Calculated properties

compound & symmetry & system & method & work function [eV] \\
\hline
YPd2Si & Pnma, no. 62 & (111) surface plane & r2SCAN & 3.74 \\